Calculated properties

InGeSe3 in R-3, (0001) surface by r2SCAN+rVV10 => IP 6.13 eV
Cd2Ge2As3P(101) slab in C2 by r2SCAN+rVV10 => IP 5.20 eV